Formula & Space group & Case & Method & Defect formation enthalpy ΔH$_f$ [eV] \\
\hline
Li2ScMnS4 & P2/m & neutral Li-on-Mn antisite, 32-atom cell, from the pure elements & PET-OMat-S (machine-learned potential) & -0.86 \\